Compound & Symmetry & Case & Functional & Result \\
\hline
Hf$_{3}$TiB$_{4}$ & Cmmm, no. 65 & - & AM05 & electronic density of states near the Fermi level (within about 0.2 eV) 0.534 states/eV per atom \\
Ba$_{2}$CuS$_{3}$ & P$\bar{6}$, no. 174 & same cell size and shape as Ba$_{2}$CuSe$_{3}$ & PW91 & net magnetic moment μ 0.16 μB per atom \\